* CaErIr2 (P4/mmm): r2SCAN density ρ 12.71 g/cc, ΔE vs. competing phases 134 meV per atom, electronic density of states at the Fermi level N(E_F) 0.41 per eV per atom
* ferroelectric orthorhombic HfO2(210) with a trigonal GaPO4(10-10) overlayer: r2SCAN+rVV10 interface separation energy 1.33 J m-2, shortest nearest-neighbor distance across the interface 1.77 Å, interfacial dipole energy 0.842 eV
* hexagonal GaN(0001)B with a hexagonal TaS2(0001) overlayer, lattice match 3: r2SCAN+rVV10 (remark: this method failed a lab check: work of separation) interface separation energy 0.870 J m-2
* tetragonal YPO4(100) on a hexagonal InN(10-10) substrate: r2SCAN+rVV10 with HSE06 band edges valence band offset of the film with respect to the substrate -2.24 eV, conduction band offset of the film with respect to the substrate 4.95 eV
* Ca0.5Pb0.5Zr0.5Ge0.5O3/NaSbO3 heterojunction, strained to Ca0.5Pb0.5Zr0.5Ge0.5O3 (001): a dielectric-dependent hybrid + SOC valence band offset of the first layer with respect to the second layer 1.75 eV, calculated bandgap of the first layer 4.44 eV, calculated bandgap of the second layer 3.12 eV
* rhombohedral InF3(10-14) with a cubic LiCl(100) overlayer: r2SCAN+rVV10 interface separation energy 0.669 J m-2, shortest nearest-neighbor distance across the interface 1.79 Å, interfacial dipole energy -1.67 eV
* Fm-3m Li2Se(110) on I4mm Pb2ZrTiO6(100) [perovskite (110)], fit 2: r2SCAN+rVV10 shortest nearest-neighbor distance across the interface 1.86 Å
* orthorhombic CsPbBr3(010) with a cubic SrF2(110) overlayer: r2SCAN+rVV10 interface separation energy 0.481 J m-2, shortest nearest-neighbor distance across the interface 2.49 Å, interfacial dipole energy -1.65 eV
* cubic ZrC(100) with a trigonal TiSe2(0001) overlayer: r2SCAN+rVV10 interface separation energy 0.694 J m-2, shortest nearest-neighbor distance across the interface 2.93 Å, ΔΦ (film relative to the substrate) 1.38 eV
* MgZr3N (Pm-3m), (221) surface: r2SCAN surface energy σ 1.97 J m-2
* cubic NaCl(100) on a tetragonal Ga2Te5(101) substrate: r2SCAN+rVV10 with HSE06 band edges valence band offset of the film with respect to the substrate -2.19 eV, conduction band offset of the film with respect to the substrate 3.00 eV
* monoclinic Ag2SiS3(001) with a cubic CdTe(100) overlayer: r2SCAN+rVV10 interface separation energy 0.758 J m-2, shortest nearest-neighbor distance across the interface 2.68 Å, interfacial dipole energy 0.162 eV
* hexagonal AlN(10-10) with a hexagonal BeO(10-10) overlayer: r2SCAN+rVV10 interface separation energy 1.25 J m-2, shortest nearest-neighbor distance across the interface 1.69 Å, interfacial dipole energy -0.204 eV
* hexagonal Ho(10-11) deposited on orthorhombic YF3(010): r2SCAN+rVV10 with HSE06 band edges (remark: this method failed a lab check: a barrier's change between two metals on one substrate; 4f levels left out) electron injection barrier 2.49 eV, hole injection barrier 7.82 eV
* CaTa4N3 (R-3m): r2SCAN enthalpy of formation -1.11 eV per atom
* rock-salt NaH(100) with a cubic V3Sn(100) overlayer: r2SCAN+rVV10 shortest nearest-neighbor distance across the interface 1.92 Å, interfacial dipole energy 2.31 eV
* a-Al2Be2O5/GaN stack: r2SCAN with hybrid band edges (remark: a learned potential made the glass; this method failed a lab check: barrier for electrons) ΔE_c (insulator relative to the semiconductor) 2.78 eV
* monoclinic ZnWO4(110) on a X1-La2SiO5(10-1) substrate: r2SCAN+rVV10 with HSE06 band edges valence band offset of the film with respect to the substrate -0.779 eV, conduction band offset of the film with respect to the substrate -2.67 eV
* rhombohedral InSe(0001) with a SiO2(001) [P41212] overlayer: r2SCAN+rVV10 interface separation energy 0.645 J m-2, shortest nearest-neighbor distance across the interface 2.09 Å, interfacial dipole energy 2.40 eV
* Pm-3m ScF3(110) on F-43m GaAs(110): r2SCAN+rVV10 with HSE06 band edges valence band offset of the film with respect to the substrate -6.17 eV, conduction band offset of the film with respect to the substrate 1.32 eV
* Ni2BeZn (P4/mmm), partner: GaN(10-10), face: (1 0 0): r2SCAN r2SCAN-calculated adhesion work W_adh at the interface with GaN(10−10) 2.59 J m-2
* Si(110)–NiSi interface: r2SCAN with HSE06 band edges electron injection barrier 0.502 eV, hole injection barrier 0.617 eV [experiment: NiSi on Si: Schottky barrier for electrons 0.67 eV (n-type Si), Schottky barrier for holes 0.45 eV (p-type)]
* orthorhombic SrHfO3(001) on an orthorhombic LaInO3(100) substrate: r2SCAN+rVV10 with HSE06 band edges valence band offset of the film with respect to the substrate -0.326 eV, conduction band offset of the film with respect to the substrate 1.07 eV
* C2/m BaBiO3(10-1) on Fd-3m ZnGa2O4(110): r2SCAN+rVV10 with HSE06 band edges valence band offset of the film with respect to the substrate 2.07 eV, conduction band offset of the film with respect to the substrate -1.76 eV